Calculations on the reaction 1/2 [RuCl2(CO)3]2(g) → Ru(s) + Cl2(g) + 3 CO(g) with CCSD(T) with measured sublimation enthalpies yield a reaction enthalpy at 298 K of 4.06 eV.